ZnGaInO4 (P2/m), Al replacing Ga neighboring a Zn vacancy, Ga and Zn ordered in rows, charge -1, spin 1/2, about C1 symmetry, nucleus: Ga with 5 O at 1.87 to 2.15 Å, 1.9 Å from the atom with the most spin
functional: HSE06
remark: this charge is never the stable one; the isotropic part lacks core polarization
Fermi contact term for ⁶⁹Ga: -96.7 MHz
⁶⁹Ga anisotropic hyperfine parameter b (A∥ = a + 2b): -1.08 MHz